First-principles data

DFT (r2SCAN) gives an O atom (bonded to 1 In, 2 Ga and 1 Zn; 2.58 Å from the defect) at an O vacancy holding two H (charge +2; as one H on metal and a hydroxyl; the missing O was bonded to 2 In and 1 Ga; nearest metals Ga at 1.8 Å, In at 2.1 Å, In at 3.0 Å, Ga at 3.7 Å and Ga at 3.7 Å) in amorphous InGaZnO4 (remark: such values missed their lab check; a learned potential made the glass; the sign means little, as η is near 1) a C_Q(¹⁷O) of -3.74 MHz and a quadrupole asymmetry parameter η of 0.98.